Simulation summary

amorphous InGaZnO4, Zn atom (bonded to 4 O; 3.17 Å from the defect) at interstitial H (charge -1; as a hydroxyl; nearest metals Zn at 2.3 Å, Zn at 2.5 Å, Ga at 2.6 Å, Zn at 2.6 Å and Ga at 2.7 Å) by HSE06 on r²SCAN geometries (remark: such values missed their lab check; a learned potential made the glass; metals trap two of the electrons, and in HSE06 such forms are almost never as stable as charge +1) -> C_Q(⁶⁷Zn) 22.3 MHz